Within PBE, a sheet of WZrS₄ (uniaxial strain of +1% in the sheet plane, transverse to the shortest primitive vector) is found to have a D(E) averaged from about 0.2 eV below to about 0.2 eV above E_F of 0.568 states/eV per atom, a strain-induced change in total energy of 0.751 meV/atom and a uniaxial stress as force per unit width (positive for tension) of 0.883 N/m.